Calculated properties

Crystal & Case & Functional & Remark & Result \\
\hline
Si(100)(2×1) with 0.5 ML OH and 0.5 ML H paired on each dimer, with OH confined to one side of the row & C atom (in C2H6N; bonded to 3 H and N; one of 2 alike) of reacted Sn(NMe2)4 (split into C6H19N3Sn (with H from the slab, on Si) and C2H6N (on Si)), coverage 0.85 per nm² & PBEsol ΔSCF on r2SCAN+rVV10 geometries & not checked against measurements; other products may be lower & core-level C 1s binding-energy shift (relative to C bonded to 3 H and N in gaseous Sn(NMe2)4) -1.10 eV \\
dried non-crystalline SiO$_{2}$ with strained, surface-exposed Si and free OH at an areal density of 1.4 nm⁻² & C atom (bonded to N and 2 C; C-N 1.38 Å, C-C 1.40 Å) of intact adsorbed benzotriazole, coverage 0.69 per nm² & PBEsol ΔSCF on r2SCAN+rVV10 geometries & not checked against measurements; one small patch, and a learned potential made the glass; the surface is metastable, as it has a lower form & core-level C 1s binding-energy shift (relative to C bonded to N and 2 C in gaseous benzotriazole, 1.38, 1.40 and 1.41 Å from its heavy neighbours) 1.44 eV \\
O-precovered Ru(0001) (0.25 ML, hcp sites, 2×2) & C atom (in C9H9O3Ru; bonded to 3 C and Ru; one of 2 alike) of the adsorbed product of the step Ru(dmbd)(CO)3 → C9H9O3Ru* + H* (Ru(dmbd)(CO)3 dissociates at a C-H bond of one of the diene's methyls; dmbd = 2,3-dimethylbutadiene), coverage 0.99 per nm² & PBEsol ΔSCF on r2SCAN+rVV10 geometries & not checked against measurements; the product may have lower forms & core-level C 1s binding-energy shift (relative to C bonded to 3 C and Ru in gaseous Ru(dmbd)(CO)3, after adding the adsorbate-free surface's work function) -1.04 eV \\
amorphous Al$_{2}$O$_{3}$ with 7.2 OH groups/nm² & C atom (in C2H5Zn; bonded to 3 H and C) of reacted ZnEt2 (split into C2H5Zn (on O) and C2H5 (on Al)), coverage 0.45 per nm² & HSE06 ΔSCF on r2SCAN+rVV10 geometries & not checked against measurements; one small patch, and a learned potential made the glass; the surface is metastable, as it has a lower form; other products may be lower & core-level C 1s binding-energy shift (relative to C bonded to 3 H and C in gaseous ZnEt2) -0.86 eV \\
clean a-InGaZnO$_{4}$ slab & C atom (in C3H9Si; bonded to 3 H and Si; one of 3 alike) of reacted SiMe3Cl (split into C3H9Si (on O) and Cl (on Zn)), coverage 0.86 per nm² & PBEsol ΔSCF on r2SCAN+rVV10 geometries & not checked against measurements; one small patch, and a learned potential made the glass; other products may be lower & core-level C 1s binding-energy shift (relative to C bonded to 3 H and Si in gaseous SiMe3Cl) 0.00 eV \\
clean (111) surface of iridium & C atom (in C6H14NSi; bonded to 3 H and C; one of 4 alike) of reacted SiH3(NiPr2) (split into C6H14NSi (on Ir) and 3 × H (on Ir)), coverage 0.98 per nm² & RPBE ΔSCF on r2SCAN+rVV10 geometries & not checked against measurements; other products may be lower; the hole is probably overscreened in this small cell; a charge-transfer final state, so the main line may lie higher & core-level C 1s binding-energy shift (relative to C bonded to 3 H and C in gaseous SiH3(NiPr2), after adding the adsorbate-free surface's work function) -0.09 eV \\
SiO$_{2}$ on the (0001) and (000-1) surfaces of 4H-SiC & C atom (bonded to 4 Si at 1.86 to 1.91 Å; 2.2 Å from the defect's centre; 3.8 Å into the 4H-SiC from the interface at the Si face (0001) of 4H-SiC) at interstitial H (charge -1; 2.5 Å into the 4H-SiC from the interface at the Si face (0001) of 4H-SiC) in a stack & HSE06 ΔSCF & atoms' shifts narrowly missed their lab check; one small model of the interface & core-level C 1s binding-energy shift (relative to the same atom without the defect) -0.75 eV \\
clean (111) surface of copper & C atom (in CCl2; bonded to 2 Cl) of reacted CCl4 (split into CCl2 (on Cu) and 2 × Cl (on Cu)), coverage 1.14 per nm² & RPBE ΔSCF on r2SCAN+rVV10 geometries & not checked against measurements; other products may be lower & core-level C 1s binding-energy shift (relative to C bonded to 4 Cl in gaseous CCl4, after adding the adsorbate-free surface's work function) -7.65 eV \\
Si0.5Ge0.5(100)-(2×1), with one H on each dimer atom & C atom (in C5H3F6O2; bonded to 2 C and O) of reacted hexafluoroacetylacetone (enol) (turned into C5H3F6O2 (with H from the slab, on Si)), coverage 0.82 per nm² & HSE06 ΔSCF on r2SCAN+rVV10 geometries & not checked against measurements; one random arrangement of the alloy; other products may be lower & core-level C 1s binding-energy shift (relative to C bonded to O and 2 C in gaseous Hhfac, 1.31, 1.36 and 1.52 Å from its heavy neighbours) -2.76 eV \\
4H-SiC & N substituting for C adjacent to a C antisite on the Si site, 4H polytype, charge +1, on the Si site with 4 C at 1.88 to 1.89 Å and the C site with 4 Si at 1.88 to 1.90 Å, atom: C with 3 C at 1.53 Å, part of the defect & r2SCAN ΔSCF & such values missed their lab check; less sure, as charge may have moved towards the hole & core-level C 1s binding-energy shift (relative to the mean over C's sites in the perfect crystal) 3.79 eV; final-state (screening) part of the C 1s shift (relative to the mean over C's sites in the perfect crystal) -0.62 eV \\
amorphous HfO$_{2}$ with 6.7 OH groups/nm² & C atom (bonded to H and 2 C; one of 4 alike) of intact adsorbed benzotriazole, coverage 0.84 per nm² & HSE06 ΔSCF on r2SCAN+rVV10 geometries & not checked against measurements; one small patch, and a learned potential made the glass & core-level C 1s binding-energy shift (relative to C bonded to H and 2 C in gaseous benzotriazole, 1.38 and 1.40 Å from its heavy neighbours) -0.70 eV \\
clean (110) surface of molybdenum & C atom (bonded to 3 H and Al; one of 2 alike) of intact adsorbed AlMe2Cl, coverage 0.89 per nm² & r2SCAN ΔSCF on r2SCAN+rVV10 geometries & not checked against measurements; at best metastable, as a reacted form is lower & core-level C 1s binding-energy shift (relative to C bonded to 3 H and Al in gaseous AlMe2Cl, after adding the adsorbate-free surface's work function) -1.80 eV; initial-state part of the C 1s shift (relative to C bonded to 3 H and Al in gaseous AlMe2Cl, after adding the adsorbate-free surface's work function) 1.00 eV; final-state (screening) part of the C 1s shift (relative to C bonded to 3 H and Al in gaseous AlMe2Cl, after adding the adsorbate-free surface's work function) -2.80 eV \\
clean (110) surface of tungsten & C atom (in C5H5; bonded to H and 2 C, and to W of the surface; C-C 1.47 to 1.49 Å, C-surface W 2.14 Å; one of 2 alike) of the adsorbed product of the step RuCp2 → Ru(C5H5)* + C5H5*, coverage 0.88 per nm² & r2SCAN ΔSCF on r2SCAN+rVV10 geometries & not checked against measurements; the product may have lower forms & core-level C 1s binding-energy shift (relative to C bonded to H, 2 C and Ru in gaseous RuCp2, after adding the adsorbate-free surface's work function) -1.54 eV; initial-state part of the C 1s shift (relative to C bonded to H, 2 C and Ru in gaseous RuCp2, after adding the adsorbate-free surface's work function) 0.95 eV; final-state (screening) part of the C 1s shift (relative to C bonded to H, 2 C and Ru in gaseous RuCp2, after adding the adsorbate-free surface's work function) -2.49 eV \\
pristine GaAs (110) facet & C atom (bonded to 3 H and C) of intact adsorbed EtOH, coverage 0.74 per nm² & r2SCAN ΔSCF on r2SCAN+rVV10 geometries & not checked against measurements & core-level C 1s binding-energy shift (relative to C bonded to 3 H and C in gaseous EtOH) -0.30 eV; initial-state part of the C 1s shift (relative to C bonded to 3 H and C in gaseous EtOH) 1.16 eV; final-state (screening) part of the C 1s shift (relative to C bonded to 3 H and C in gaseous EtOH) -1.46 eV \\
amorphous Si3N4 with 4.3 NH2 and 4.3 NH per nm² & C atom (in C9H10O2Ru; bonded to O and Ru, and to N of the surface) of reacted RuCpEt(CO)2 (inserted into a surface Si-N bond), coverage 0.86 per nm² & PBEsol ΔSCF on r2SCAN+rVV10 geometries & not checked against measurements; one small patch, and a learned potential made the glass; the surface is metastable, as it has a lower form; other products may be lower & core-level C 1s binding-energy shift (relative to C bonded to O and Ru in gaseous RuCpEt(CO)2) -2.24 eV \\
pristine RuAl (110) facet & C atom (bonded to 3 H and C; one of 2 alike) of intact adsorbed AlMe2(OiPr), coverage 1.00 per nm² & PBEsol ΔSCF on r2SCAN+rVV10 geometries & not checked against measurements; at best metastable, as a reacted form is lower & core-level C 1s binding-energy shift (relative to C bonded to 3 H and C in gaseous AlMe2(OiPr), after adding the adsorbate-free surface's work function) -0.92 eV \\
bare Pnma-NiSi(010) (shortest cell edge along b) & C atom (bonded to 3 H and N) of intact adsorbed HNEtMe, coverage 0.89 per nm² & RPBE ΔSCF on r2SCAN+rVV10 geometries & not checked against measurements; the thin slab distorts; the surface is metastable, as it has a lower form & core-level C 1s binding-energy shift (relative to C bonded to 3 H and N in gaseous HNEtMe, after adding the adsorbate-free surface's work function) -0.32 eV \\
clean (111) surface of rhodium & C atom (in CH3; bonded to 3 H, and to 3 Rh of the surface) of reacted ZnMe2 (split into CH3Zn (on Rh) and CH3 (on Rh)), coverage 1.01 per nm² & r2SCAN ΔSCF on r2SCAN+rVV10 geometries & not checked against measurements; other products may be lower & core-level C 1s binding-energy shift (relative to C bonded to 3 H and Zn in gaseous ZnMe2, after adding the adsorbate-free surface's work function) -0.41 eV; initial-state part of the C 1s shift (relative to C bonded to 3 H and Zn in gaseous ZnMe2, after adding the adsorbate-free surface's work function) 2.86 eV; final-state (screening) part of the C 1s shift (relative to C bonded to 3 H and Zn in gaseous ZnMe2, after adding the adsorbate-free surface's work function) -3.27 eV \\
bare Co(0001) & C atom (bonded to 3 H and C) of intact adsorbed acetic acid, coverage 1.19 per nm² & RPBE ΔSCF on r2SCAN+rVV10 geometries & not checked against measurements; the hole is probably overscreened in this small cell & core-level C 1s binding-energy shift (relative to C bonded to 3 H and C in gaseous AcOH, after adding the adsorbate-free surface's work function) -0.70 eV \\
bare Ge(100), with buckled dimers (p(2×2)) & C atom (bonded to 3 H and C) of intact adsorbed acetic acid, coverage 0.78 per nm² & HSE06 ΔSCF on r2SCAN+rVV10 geometries & not checked against measurements; less sure, as electrons probably drifted into a level that the hole pulls down & core-level C 1s binding-energy shift (relative to C bonded to 3 H and C in gaseous AcOH) -0.42 eV \\
bare NiAl(110) & C atom (bonded to O and S, and to 2 Ni of the surface) of intact adsorbed COS, coverage 1.08 per nm² & r2SCAN ΔSCF on r2SCAN+rVV10 geometries & not checked against measurements; at best metastable, as a reacted form is lower & core-level C 1s binding-energy shift (relative to C bonded to O and S in gaseous COS, after adding the adsorbate-free surface's work function) -5.10 eV; initial-state part of the C 1s shift (relative to C bonded to O and S in gaseous COS, after adding the adsorbate-free surface's work function) -0.54 eV; final-state (screening) part of the C 1s shift (relative to C bonded to O and S in gaseous COS, after adding the adsorbate-free surface's work function) -4.56 eV \\
TiN(111), with a full layer of O in the places of the next N, and H on one O in three & C atom (in C7H18NSi, which has no bond to the surface; bonded to 2 H and 2 C; one of 2 alike) of reacted trimethyl(pyrrolidino)silane (turned into C7H18NSi (with H from the slab, with no bond to the surface)), coverage 1.08 per nm² & r2SCAN ΔSCF on r2SCAN+rVV10 geometries & not checked against measurements; an idealized termination; other products may be lower; the hole is probably overscreened in this small cell; a charge-transfer final state, so the main line may lie higher & core-level C 1s binding-energy shift (relative to C bonded to 2 H and 2 C in gaseous SiMe3(NC4H8), after adding the adsorbate-free surface's work function) -0.30 eV; final-state (screening) part of the C 1s shift (relative to C bonded to 2 H and 2 C in gaseous SiMe3(NC4H8), after adding the adsorbate-free surface's work function) -1.44 eV \\